{"formula": "BaMgZn", "sg": "C2/m", "xc": "r2SCAN", "shear elastic modulus [GPa]": 9.5, "Young's modulus [GPa]": 25.0, "Poisson's ratio": 0.32, "mass density [g/cc]": 3.92, "incompressibility K [GPa]": 23.4, "A^U": 2.8}